Compound	Symmetry	Case	Functional	Remark	Result
cubic MnPd$_{7}$	Fm$\bar{3}$m	neutral Pd vacancy (VPd) (next to 12 Pd), 32 atoms/cell	PBEsol	not the ground state	density of electronic states g(E) within roughly 0.4 eV on either side of the Fermi level 1.233 states/eV per atom; spin polarization around the Fermi energy 1.13 %; maximum site-projected spin moment 4.112 Bohr magnetons
orthorhombic Ir$_{29}$PtAl$_{6}$	Cmmm	-	LDA	-	density of electronic states g(E) within roughly 0.4 eV on either side of the Fermi level 0.878 states/eV per atom
trigonal W$_{2}$V$_{2}$S$_{7}$Se	P3m1	-	rVV10	-	density of electronic states g(E) within roughly 0.4 eV on either side of the Fermi level 0.242 states/eV per atom; spin polarization around the Fermi energy -28.90 %; maximum site-projected spin moment 0.783 Bohr magnetons
cubic Nb$_{3}$Sn	-	substitutional Mo on the Nb site (MoNb), 1 of 24 replaced	r²SCAN	-	density of electronic states g(E) within roughly 0.4 eV on either side of the Fermi level 1.064 states/eV per atom
tetragonal Sr$_{2}$Zn$_{3}$Ga$_{4}$Ge	P$\bar{4}$m2	neutral O in an interstitial position (O$_{\mathrm{i}}$), 30 atoms/cell	HSE06	-	density of electronic states g(E) within roughly 0.4 eV on either side of the Fermi level 0.260 states/eV per atom
Mn5Si3-type Ti$_{5}$Si$_{3}$	-	-	r2SCAN+SOC	-	density of electronic states g(E) within roughly 0.4 eV on either side of the Fermi level 0.638 states/eV per atom
triclinic NbReS$_{4}$	P$\bar{1}$	substitutional Ta on the Nb site (TaNb), 1 of 6 replaced	r2SCAN+D3(BJ)	doubtful: the cells may differ in a second way, such as a distortion that only some of them made, so their differences needn't come from the stated change	density of electronic states g(E) within roughly 0.4 eV on either side of the Fermi level 0.292 states/eV per atom
rhombohedral VSnO$_{2}$	R$\bar{3}$m	substitutional Pb on the Sn site (Pb$_{\mathrm{Sn}}$), 14.3% Pb-doped	r²SCAN	-	density of electronic states g(E) within roughly 0.4 eV on either side of the Fermi level 0.391 states/eV per atom; spin polarization around the Fermi energy 72.28 %; total spin magnetic moment of the cell 13.45 Bohr magnetons; maximum site-projected spin moment 1.641 Bohr magnetons
beta-CoGa	-	substitutional Al on the Co site (AlCo), 1 of 16 replaced	PBEsol	-	density of electronic states g(E) within roughly 0.4 eV on either side of the Fermi level 0.566 states/eV per atom; spin polarization around the Fermi energy 10.51 %; total spin magnetic moment of the cell 3.649 Bohr magnetons; maximum site-projected spin moment 0.370 Bohr magnetons
NpPd5Al2	I4/mmm	-	PBEsol	not the ground state	density of electronic states g(E) within roughly 0.4 eV on either side of the Fermi level 1.067 states/eV per atom; spin polarization around the Fermi energy 75.91 %; maximum site-projected spin moment 3.307 Bohr magnetons
trigonal W$_{3}$Mo$_{3}$Cr$_{2}$N$_{8}$	P3m1	substitutional Sn on the Mo site (SnMo) (site 2 of 3), 16.7% Sn-doped	r²SCAN	doubtful: the cell isn't fully relaxed	density of electronic states g(E) within roughly 0.4 eV on either side of the Fermi level 0.449 states/eV per atom
La2Cu3ZnAl4	P-4m2	-	PBEsol	-	density of electronic states g(E) within roughly 0.4 eV on either side of the Fermi level 0.595 states/eV per atom
tetragonal La$_{2}$Zn$_{3}$AlGe$_{4}$	P$\bar{4}$m2	substitutional Cd on the Zn site (CdZn) (5-fold site), 16.7% Cd-doped	HSE06	doubtful	density of electronic states g(E) within roughly 0.4 eV on either side of the Fermi level 0.347 states/eV per atom
monoclinic Mn$_{3}$Fe$_{9}$CoNi$_{2}$	Cm	-	PBEsol	doubtful	density of electronic states g(E) within roughly 0.4 eV on either side of the Fermi level 1.454 states/eV per atom; spin polarization around the Fermi energy 1.09 %; maximum site-projected spin moment 1.345 Bohr magnetons; ΔH$_{mix}$ relative to MnFe$_{3}$Ni (R3m) and MnFe$_{3}$Co (R3m) 0.287 meV/atom
luzonite Cu$_{3}$AsS$_{4}$	-	substitutional Cd on the As site (CdAs), 1 of 4 replaced	optB88-vdW	-	density of electronic states g(E) within roughly 0.4 eV on either side of the Fermi level 0.462 states/eV per atom
tetragonal TiCoNi$_{2}$Al$_{4}$	P4/mmm	-	optB88-vdW	-	density of electronic states g(E) within roughly 0.4 eV on either side of the Fermi level 0.580 states/eV per atom
tetragonal Ru$_{2}$ZnO$_{6}$	P4$_{2}$/mnm	-	vdW-DF2	doubtful: the average over energy may be far from the value at the Fermi level itself, and can even change the other way	density of electronic states g(E) within roughly 0.4 eV on either side of the Fermi level 0.592 states/eV per atom
hexagonal SrPdGa	P$\bar{6}$2m	-	r²SCAN	-	density of electronic states g(E) within roughly 0.4 eV on either side of the Fermi level 0.491 states/eV per atom
tetragonal Tb$_{2}$CoGa$_{8}$	P4/mmm	substitutional Ge on the Ga site (GeGa) (site 2 of 3), 12.5% Ge-doped	HSE06	not the ground state	density of electronic states g(E) within roughly 0.4 eV on either side of the Fermi level 0.312 states/eV per atom; spin polarization around the Fermi energy -1.31 %; total spin magnetic moment of the cell 11.71 Bohr magnetons; maximum site-projected spin moment 6.078 Bohr magnetons
orthorhombic Sr$_{2}$RhPd$_{3}$In$_{4}$	C222	substitutional Hg on the In site (HgIn) (site 2 of 3), 1 of 12 replaced	HSE06	-	density of electronic states g(E) within roughly 0.4 eV on either side of the Fermi level 0.410 states/eV per atom
Nb10Si6C	P-31m	neutral Nb vacancy (site 2 of 3), 34-atom cell	r²SCAN	-	density of electronic states g(E) within roughly 0.4 eV on either side of the Fermi level 0.436 states/eV per atom
trigonal La$_{3}$RhIn$_{3}$Si$_{2}$	P31m	-	AM05	doubtful: the average over energy may be far from the value at the Fermi level itself, and can even change the other way	density of electronic states g(E) within roughly 0.4 eV on either side of the Fermi level 0.467 states/eV per atom
hexagonal SrRh$_{2}$	P6$_{3}$/mmc	-	r2SCAN-L	-	density of electronic states g(E) within roughly 0.4 eV on either side of the Fermi level 1.009 states/eV per atom
trigonal ordered PtSe$_{1.4}$Te$_{0.6}$	P3m1	neutral Pt vacancy (VPt) (site 1 of 5), 45 atoms/cell	r2SCAN+D3(BJ)	-	density of electronic states g(E) within roughly 0.4 eV on either side of the Fermi level 0.280 states/eV per atom